When gaseous SeCl(NEt2) (name: chloro(diethylamido)selenium) is calculated with ωB97M-V without VV10//ωB97X-D3(BJ) (remark: not checked against measurements), the isotropic static electronic polarizability is 15.3 Å^3. We ran ωB97M-V without VV10//ωB97X-D3(BJ) on gaseous YEt2(NH2) (name: amidodiethylyttrium) (remark: not checked against measurements) and found that its isotropic static electronic polarizability is 15.5 Å^3.